PdLa2Ge6 in Cmce was studied in r2SCAN, where its volume equals 21.7 Å³/atom.
Within r2SCAN, Gd2CaO3 in I4/mmm is found to have a net moment of 0.00 μB/atom.
Within HSE06+D3, LuGeSe3 in P-31c is found to have a net moment of 0.00 μB/atom.
Within r²SCAN+rVV10, LiKSi10O21 in P2/c is found to have a bulk modulus of 44 GPa.
Within r2SCAN, Ru6Ta6AsTe23 in Cm is found to have a Young's modulus of 40 GPa.
Zn2Ga2O5 in P63/mmc was studied in r2SCAN, where its calculated band gap equals 1.76 eV.
Mg2Hf5O12 in P-1 was studied in r²SCAN, of the electrons alone, at long wavelengths, where its birefringence equals 0.066 and its refractive index equals 2.029.
Within HSE06, Hf15Ba16TeO48 in R3m is found to have a calculated band gap with spin-orbit coupling of 3.36 eV.